DFT results

DFT-r2SCAN predicts that selenium on the phosphorus site in ZB InP (charge +1, atom: In with 3 P at 2.53 Å and 1 Se at 2.72 Å, 2.7 Å from the defect) has a QTAIM atomic charge of In in the ground state of 0.85 e and a shift in the QTAIM atomic charge of In from its value in the defect-free crystal of 0.03 e.
DFT-r2SCAN gives indium diffusion by exchange with a vacancy in AuAl2 [Fm-3m] (replacing aluminum, with an aluminum-site vacancy as its partner) a Bader charge of In in the lowest-energy configuration of 0.52 e, a local magnetic moment on In in the most stable configuration of 0 μ_B, a relaxation volume Ω_rel of the lowest-energy state of 5.4 Å^3, a shortest In-Au distance in the lowest-energy state of 2.71 Å and a shortest In-Al distance in the lowest-energy state of 3.03 Å.
r2SCAN on r2SCAN+rVV10 geometries predicts that a surface In atom (bonded to 5 O, and to O of the adsorbate; 0.8 Å below the adsorbate-free surface's top heavy atom; one of 2 alike) beside intact adsorbed HCOOH on bare (111) surface of cubic bixbyite In2O3 (coverage = 0.56/nm2) (remark: at best metastable, as a reacted form is lower; a bond of the surface opens) has an atoms-in-molecules (AIM) charge on In in the ground state of 1.95 e, a Bader atomic charge q(In) in the core-hole final state, hole charge counted of 2.38 e and a highest minus lowest initial-state In 3d5/2 core-level shift (CLS) among like atoms of 0.18 eV.
DFT-r2SCAN predicts that indium diffusion by exchange with a vacancy in CoSi2 [Fm-3m] (replacing silicon, with a silicon-site vacancy as its partner) has a Bader charge on In at the saddle point of 0.45 e, an In magnetic moment at the saddle point of 0 μ_B, a relaxation volume at the saddle point of 4.6 Å^3, a closest In-Co contact in the saddle-point configuration of 2.42 Å and a closest In-Si contact in the saddle-point configuration of 2.48 Å.
DFT-r2SCAN predicts that indium on the nitrogen site in WN [Pm-3m] has an In Bader charge of 0.93 e, a local magnetic moment on In of 0 μ_B, a relaxation volume ΔV_rel of 13.0 Å^3, a nearest In–N separation of 2.20 Å and a nearest In–W separation of 2.75 Å.
DFT-r2SCAN predicts that an added In atom in Ni3Si [Pm-3m] (having taken the site of one Ni, which it pushed off) has an In Bader charge of 0.63 e, a local magnetic moment on In of 0.01 μ_B, a relaxation volume ΔV_rel of 28.8 Å^3, a nearest In–Ni separation of 2.54 Å and a nearest In–Si separation of 2.71 Å.
DFT-r2SCAN predicts that In on W's site in W2C [P-31m] has an In Bader charge of 0.84 e, a local magnetic moment on In of 0 μ_B, a relaxation volume ΔV_rel of 5.0 Å^3, a nearest In–C separation of 2.25 Å and a nearest In–W separation of 2.85 Å.
DFT-r2SCAN predicts that indium on the boron site in NbB2 [P6/mmm] has an In Bader charge of -0.31 e, a local magnetic moment on In of 0 μ_B, a relaxation volume ΔV_rel of 19.1 Å^3, a nearest In–B separation of 2.09 Å and a nearest In–Nb separation of 2.64 Å.